We ran r2SCAN+SOC on Fe at the Si position (Fe_Si) (6-fold site) in Pt2Si3 (P63/mmc) (16.7% Fe) and found that its density of states within about 0.4 eV of the Fermi level is 0.348 states/eV per atom, its net spin moment of the cell is 3.127 μB, its largest spin moment on one atom is 3.270 μB and its largest orbital moment on one atom, in size is 0.097 μB.
We ran hybrid DFT (HSE06) on Sr2ZrGeO6 (Fm-3m) and found that its computed widest gap near the Fermi level is 5.934 eV and its computed gap between filled and empty levels is 5.934 eV.
When Pd5Au2Te (I4/mmm) is calculated with hybrid DFT (HSE06), the density of states within about 0.2 eV of the Fermi level is 0.438 states/eV per atom.
When a neutral Cl-site vacancy (V_Cl) in a sheet of LaH2Cl (72-atom cell) is calculated with hybrid DFT (HSE06) (remark: doubtful), the electron affinity is 3.49 eV.
When a nanosheet of Ga2SeS (Pmn21) (1 layer) is calculated with HSE06+D3, the mean distance to the nearest neighbour is 2.364 Å, the height between the outermost atoms is 4.855 Å, the lattice constant a is 3.671 Å and the lattice constant b is 6.353 Å.
When the (110) Y4CuIn surface (P21/m) (8.3 Å film) is calculated with DFT (r2SCAN) (remark: doubtful: the cells may differ in a second way, such as a distortion that only some of them made, so their differences needn't come from the stated change), the work function is 3.26 eV.
When a neutral W vacancy in Ti2WIn (P4/mmm) (32-atom cell, from the pure elements) is calculated with DFT (PBEsol), the defect formation energy is 2.25 eV.
We ran HISS on the (001) MgTi4N5 surface (Immm) (7.5 Å film) and found that its computed band gap is 0.00 eV.
When the (010) NbW surface (Cmmm) (4.5 Å film) is calculated with hybrid DFT (HSE06) (remark: doubtful: it includes the strain energy of another functional's geometry), the surface energy is 2.95 J/m2.
When Cd at the Mg position (Cd_Mg) in MgPt2Ga (I4/mmm) (1 in 8) is calculated with mBEEF (remark: doubtful: it includes the strain energy of another functional's geometry), the substitution energy is 1.90 eV.
We ran DFT (PBEsol) on a neutral Ga vacancy (site 2 of 3) in La2Cu3Ga4Al (P-4m2) (30-atom cell) and found that its density of states within about 0.4 eV of the Fermi level is 0.528 states/eV per atom.
We ran HISS on Fr2PdSe2 (Immm) and found that its computed widest gap near the Fermi level is 2.150 eV and its computed gap between filled and empty levels is 2.150 eV.
We ran PBEsol+D3 on the (010) BiTeS surface (C2/m) (6.4 Å film) and found that its work function is 4.11 eV.
When cotunnite HfO2 is calculated with hybrid DFT (HSE06), the lattice constant a is 5.533 Å, the lattice constant b is 3.318 Å, the lattice constant c is 6.468 Å, the density is 11.78 g/cm³, the mean distance to the nearest neighbour is 2.135 Å and the shortest distance between two atoms is 2.130 Å. Experimentally, HfO2 (phase not stated) has a density of 10.108 g/cm³ (X-ray diffraction).
When AuSn3Te4 (R3m) is calculated with hybrid DFT (HSE06), the density of states within about 0.4 eV of the Fermi level is 0.330 states/eV per atom.
When Ag at the Au position (Ag_Au) in Ca4AuGa3 (Pmm2) (1 in 4) is calculated with DFT (r2SCAN), the lattice constant a is 4.140 Å, the lattice constant b is 4.418 Å, the lattice constant c is 11.34 Å, the mean distance from the doped site to its 2 nearest neighbours is 2.657 Å and the change in volume per atom is 0.384 %.